Computed values

We ran DFT (r2SCAN) on tetragonal Sr2CaZn3 (P4/mmm) and found that its ħω_p (intraband, unscreened) is 5.02 eV, its minimum principal-axis bare plasma energy ħω_p,min is 4.56 eV, its lowest plasmon excitation energy is 9.49 eV, its −Re(ε)/Im(ε) at a wavelength of 633 nm is 0.58, its solar-weighted absorptance of an optically thick sample is 31 % and its visible transmittance T_vis at a film thickness of 10 nm is 40 %.

When tetragonal Ti4VCo5 (P4/mmm) is calculated with DFT (r2SCAN), the ħω_p (intraband, unscreened) is 3.89 eV, the minimum principal-axis bare plasma energy ħω_p,min is 3.52 eV, the lowest plasmon excitation energy is 15.93 eV, the solar-weighted absorptance of an optically thick sample is 48 %, the visible transmittance T_vis at a film thickness of 10 nm is 19 % and the hyperbolic bandwidth is 0.00 eV.

We ran DFT (r2SCAN) on rhombohedral Sc2Mg2Cu3 (R-3m) and found that its ħω_p (intraband, unscreened) is 3.67 eV, its minimum principal-axis bare plasma energy ħω_p,min is 3.40 eV, its lowest plasmon excitation energy is 11.19 eV, its −Re(ε)/Im(ε) at a wavelength of 633 nm is 0.57, its solar-weighted absorptance of an optically thick sample is 37 % and its visible transmittance T_vis at a film thickness of 10 nm is 38 %.

When Zr8Sn2C3N3 (P-3m1) is calculated with DFT (r2SCAN), the ħω_p (intraband, unscreened) is 3.49 eV, the minimum principal-axis bare plasma energy ħω_p,min is 2.60 eV, the lowest plasmon excitation energy is 15.79 eV, the −Re(ε)/Im(ε) at a wavelength of 633 nm is 0.13, the solar-weighted absorptance of an optically thick sample is 42 % and the visible transmittance T_vis at a film thickness of 10 nm is 24 %.

When monoclinic Y2Cu2Al3 (C2/m) is calculated with DFT (r2SCAN), the ħω_p (intraband, unscreened) is 3.68 eV, the minimum principal-axis bare plasma energy ħω_p,min is 2.94 eV, the lowest plasmon excitation energy is 13.97 eV, the −Re(ε)/Im(ε) at a wavelength of 633 nm is 0.17, the solar-weighted absorptance of an optically thick sample is 40 % and the visible transmittance T_vis at a film thickness of 10 nm is 25 %.

We ran DFT (r2SCAN) on orthorhombic HfNb2Ga (Cmcm) and found that its ħω_p (intraband, unscreened) is 4.29 eV, its minimum principal-axis bare plasma energy ħω_p,min is 3.06 eV, its lowest plasmon excitation energy is 18.94 eV, its −Re(ε)/Im(ε) at a wavelength of 633 nm is 0.18, its solar-weighted absorptance of an optically thick sample is 37 % and its visible transmittance T_vis at a film thickness of 10 nm is 22 %.

We ran DFT (r2SCAN) on tetragonal CoNi6Al (P4/mmm) and found that its ħω_p (intraband, unscreened) is 4.86 eV, its minimum principal-axis bare plasma energy ħω_p,min is 4.21 eV, its −Re(ε)/Im(ε) at a wavelength of 633 nm is 0.49, its solar-weighted absorptance of an optically thick sample is 30 %, its visible transmittance T_vis at a film thickness of 10 nm is 18 % and its mean interband ε″ (800–2500 nm) is 59.

When orthorhombic Ca2Ni3Sn2 (Pmma) is calculated with DFT (r2SCAN), the ħω_p (intraband, unscreened) is 2.93 eV, the minimum principal-axis bare plasma energy ħω_p,min is 1.33 eV, the lowest plasmon excitation energy is 12.86 eV, the −Re(ε)/Im(ε) at a wavelength of 633 nm is 0.23, the solar-weighted absorptance of an optically thick sample is 43 % and the visible transmittance T_vis at a film thickness of 10 nm is 33 %.

We ran DFT (r2SCAN) on tetragonal Ni6ZnIn (P4/mmm) and found that its ħω_p (intraband, unscreened) is 4.88 eV, its −Re(ε)/Im(ε) at a wavelength of 633 nm is 0.63, its solar-weighted absorptance of an optically thick sample is 32 %, its visible transmittance T_vis at a film thickness of 10 nm is 25 %, its hyperbolic bandwidth is 0.00 eV and its mean interband ε″ (800–2500 nm) is 54.

When monoclinic Ce6B2C3Br3 (P2/m) is calculated with DFT (r2SCAN), the ħω_p (intraband, unscreened) is 1.08 eV, the minimum principal-axis bare plasma energy ħω_p,min is 0.43 eV, the lowest plasmon excitation energy is 10.81 eV, the solar-weighted absorptance of an optically thick sample is 64 %, the visible transmittance T_vis at a film thickness of 10 nm is 51 % and the hyperbolic bandwidth is 0.00 eV.

We ran DFT (r2SCAN) on cubic ScMgRhIr (F-43m) and found that its ħω_p (intraband, unscreened) is 6.65 eV, its lowest plasmon excitation energy is 12.44 eV, its −Re(ε)/Im(ε) at a wavelength of 633 nm is 0.42, its solar-weighted absorptance of an optically thick sample is 36 %, its visible transmittance T_vis at a film thickness of 10 nm is 34 % and its mean interband ε″ (800–2500 nm) is 21.

When SrPdAl3 (I4mm) is calculated with DFT (r2SCAN), the ħω_p (intraband, unscreened) is 5.54 eV, the lowest plasmon excitation energy is 12.46 eV, the −Re(ε)/Im(ε) at a wavelength of 633 nm is 0.85, the solar-weighted absorptance of an optically thick sample is 33 %, the visible transmittance T_vis at a film thickness of 10 nm is 34 % and the hyperbolic bandwidth is 0.00 eV.

When orthorhombic Li6CdTl5 (Immm) is calculated with DFT (r2SCAN), the ħω_p (intraband, unscreened) is 7.50 eV, the minimum principal-axis bare plasma energy ħω_p,min is 7.29 eV, the lowest plasmon excitation energy is 10.21 eV, the −Re(ε)/Im(ε) at a wavelength of 633 nm is 3.3, the solar-weighted absorptance of an optically thick sample is 12 % and the visible transmittance T_vis at a film thickness of 10 nm is 32 %.

We ran DFT (r2SCAN) on orthorhombic Zr2Be2Tl (Cmmm) and found that its ħω_p (intraband, unscreened) is 3.39 eV, its minimum principal-axis bare plasma energy ħω_p,min is 2.49 eV, its lowest plasmon excitation energy is 6.66 eV, its solar-weighted absorptance of an optically thick sample is 46 %, its visible transmittance T_vis at a film thickness of 10 nm is 23 % and its hyperbolic bandwidth is 0.00 eV.

When trigonal Ti3N2 (P-3m1) is calculated with DFT (r2SCAN), the ħω_p (intraband, unscreened) is 3.56 eV, the lowest plasmon excitation energy is 14.30 eV, the −Re(ε)/Im(ε) at a wavelength of 633 nm is 0.19, the solar-weighted absorptance of an optically thick sample is 39 %, the visible transmittance T_vis at a film thickness of 10 nm is 22 % and the hyperbolic bandwidth is 0.00 eV.

We ran DFT (r2SCAN) on orthorhombic La3RuAu2 (Cmmm) and found that its ħω_p (intraband, unscreened) is 3.78 eV, its minimum principal-axis bare plasma energy ħω_p,min is 3.57 eV, its lowest plasmon excitation energy is 10.97 eV, its −Re(ε)/Im(ε) at a wavelength of 633 nm is 0.11, its solar-weighted absorptance of an optically thick sample is 41 % and its visible transmittance T_vis at a film thickness of 10 nm is 24 %.